Computed values

We ran DFT (r2SCAN) on an In atom (bonded to 4 O and 1 H; to 6 O without the defect; 1.93 Å from the defect) at interstitial H (charge -1; as H on metal; nearest metals In at 1.9 Å, In at 1.9 Å, Zn at 2.9 Å, Ga at 3.1 Å and Zn at 3.7 Å) in amorphous InGaZnO4 generated with a cooling rate of 270 K/ps (remark: such values missed their lab check, which had only other elements; a learned potential made the glass; usually not the lowest form at this charge; the sign means little, as η is near 1) and found that its ¹¹⁵In nuclear quadrupole coupling constant (C_Q) is 227 MHz and its EFG asymmetry parameter η is 0.99.